Computed values

r2SCAN run on CsPuRuO6 (P-1) finished: hole effective mass at 4° from the c axis = 0.54 mₑ, hole eff. mass (23° from bc-plane normal) = 9.7 mₑ